Crystal	Symmetry	Case	Method	Result	expt.
V$_5$RuGe$_2$ (vanadium ruthenium germanide)	P$\bar{4}$m2, #115	under uniaxial strain of -1.6% in the [100] direction	AM05	density of states within about 0.2 eV of the Fermi level 0.561 states/eV per atom	-
Mn$_3$B$_4$ (manganese boride)	Immm, #71	(010) in-plane biaxial strain of +2%	r2SCAN	density of states within about 0.2 eV of the Fermi level 0.289 states/eV per atom; spin polarisation near the Fermi level -0.02 %; largest spin moment on one atom 2.522 μB	unstrained Mn3B4 (orthorhombic, Immm): ordered moment 0.44 μB (for Mn, 4.2 K, Mn II site)
Fe$_4$PtPd intermetallic	F$\bar{4}$3m, #216	uniaxial [001] strain of +2%, laterally clamped	LDA	density of states within about 0.2 eV of the Fermi level 0.790 states/eV per atom; spin polarisation near the Fermi level -5.56 %; largest spin moment on one atom 2.206 μB; energy relative to the unstrained cell 4.527 meV/atom; uniaxial stress, positive in tension 6.728 GPa	-
RhCo$_3$Ag$_3$Cu intermetallic	P$\bar{4}$m2, #115	-2.25% equibiaxial strain in (110), other strain components zero	r2SCAN	density of states within about 0.2 eV of the Fermi level 0.812 states/eV per atom; spin polarisation near the Fermi level -68.53 %; largest spin moment on one atom 2.038 μB	-
Fe$_3$Ni$_5$ intermetallic	P4/mmm, #123	under 6 GPa pressure	r2SCAN	density of states within about 0.2 eV of the Fermi level 0.590 states/eV per atom; spin polarisation near the Fermi level -56.93 %; largest spin moment on one atom 2.887 μB	-
Fe$_3$PtNi$_4$ intermetallic	Pmmm, #47	-	r2SCAN	density of states within about 0.2 eV of the Fermi level 0.655 states/eV per atom; spin polarisation near the Fermi level -55.64 %; largest spin moment on one atom 3.133 μB	-
ordered Zr$_{0.25}$Ti$_{0.75}$N	Pm$\bar{3}$m, #221	-	PBEsol	density of states within about 0.2 eV of the Fermi level 0.428 states/eV per atom	-
CoNiAgCu intermetallic	Pmm2, #25	-	HSE12s	density of states within about 0.2 eV of the Fermi level 0.322 states/eV per atom; spin polarisation near the Fermi level -22.46 %; largest spin moment on one atom 2.599 μB	-